Simulation summary

We ran r2SCAN meta-GGA on YLuBi in P4/nmm and found that its energy of formation is -0.74 eV per atom. We ran DFT (PBEsol) on La₂Li₃AlGa₄ in P-4m2 and found that its energy of formation is -0.43 eV per atom.